Simulation summary

NaO2Cl in C2/c, Se substituting for Cl, 1 in 6 | PBEsol | total magnetization of the cell 1 Bohr magnetons | maximum local spin moment 0.164 Bohr magnetons
Sr₄BiTe₂Br in I4/mmm, no. 139, point defect V_Br×, 32-atom cell | PBEsol | total magnetization of the cell 1 Bohr magnetons | maximum local spin moment 0.034 Bohr magnetons
MgScAg2F7 in Imm2, O substituting for F (site 1 of 6), 1 in 28 | r²SCAN+D3(BJ)-ATM | total magnetization of the cell 1 Bohr magnetons | maximum local spin moment 0.459 Bohr magnetons
Cs₂NbOCl₅ in I4mm, no. 107, point defect V_Cl× (site 2 of 2), 36-atom cell | r²SCAN+D3(BJ) | total magnetization of the cell 1 Bohr magnetons | maximum local spin moment 0.268 Bohr magnetons